[rev-vdW-DF2] elementary step CHCC* → CHC* + C* on HfN(100) with mixed Hf/N termination (remark: not checked against measurements): reaction energy (each species adsorbed separately) = 1.14 eV
[RPBE] single Ti atom adsorbed on TiN(111) with a monolayer of NH in the positions the next N layer would occupy (remark: the same calculation in r2SCAN+rVV10 missed its lab check on barriers; it has partly or wholly broken a bond of the surface; an idealized termination): hopping diffusion barrier in the easiest direction = 1.420 eV
[r2SCAN+rVV10] hydrogen-covered AlN(0001), reaction N2H4(g) + H* → N2H3* + H2(g) (exchange with a surface group; the molecule's H atom bonds to the surface group's H atom, and the rest of the molecule stays on the surface) at a surface Al atom, H on three top atoms in four, 1.00 nm² cell: change in the cell's outward dipole (at the transition state, from the surface before the step) = 0.78 e Å
[optB88-vdW//rev-vdW-DF2] reaction Al(CH3)(Cp)* → Al(Cp)* + CH3* on Al-terminated NiAl(100) (remark: this method puts whole depositions too far uphill; an adsorbate's ring lies on the surface, and has nearly left its metal): reaction energy (each species adsorbed separately) = -0.37 eV
[r2SCAN+rVV10] (101) surface of α-cristobalite SiO2 with a single-silanol density of 4.9 nm⁻², etch step (*NH)SiF2(CH3) + HCl(g) → *NH2 + SiClF2(CH3)(g) (HCl breaking the last Si-N back bond), 1.63 nm² cell (remark: the saddle covers only a later part of the step): Si-Cl distance at the transition state (a bond that the reaction forms) = 2.16 Å, N-H distance at the transition state (a bond that the reaction forms) = 1.02 Å, Cl-H distance at the transition state (a bond that the reaction breaks) = 2.39 Å, Si-N distance at the transition state (a bond that the reaction breaks) = 2.09 Å
[binary-encounter-Bethe (BEB) theory on G0W0 levels//ωB97X-D3(BJ)] gaseous GaH3(OMe2), name: (dimethyl ether)trihydridogallium (remark: not checked against measurements): electron energy at the peak of the ionization cross section = 77 eV
[rev-vdW-DF2] gaseous AlC10H17N2, the monomer of Al2(C9H14N2)2(Me)2 (C9H14N2 has SMILES CC(C)(C)[N-]Cc1ccc[n-]1), from the crystal with space group P21/c, 4 formula units per primitive cell: dipole moment = 3.29 D
[r2SCAN+rVV10] initially bare Nb(110), after adsorbing 4.3 Br per nm², reaction Br(g) → Br(surface), 0.92 nm² cell (remark: this method missed its lab check): mean reaction energy (from zero up to this coverage) = -4.67 eV